formula, theory, remark, "segregation energy, E_seg, with respect to the most stable bulk site in W (negative for attraction) [eV]"
in-plane diffusion of C in the Σ3 (112)/[1-10] symmetric tilt GB of BCC W, r2SCAN, this method missed its lab check, -1.70